| Formula | Space group | System | Theory | Result |
|---|---|---|---|---|
| Mn2P2S3Te3 | - | sheet, +2% biaxial strain in its plane | DFT (PBE) | net magnetization 0.85 Bohr magnetons per atom |
| ordered Ge0.1Si0.9 | Cm | +2% strain applied along the [010] axis | HSE06@PBE | calculated lowest direct bandgap 1.473 eV |